Calculated properties

- SiF* + H* -> HF* + Si* step on the Rh(100) slab: RPBE//rev-vdW-DF2 activation barrier with respect to the separately adsorbed reactants 2.15 eV